Calculated properties

With BLYP, we obtain for ZnCdSe4 (zinc cadmium selenide) in P2_1/c a formation energy of -0.35 eV per atom.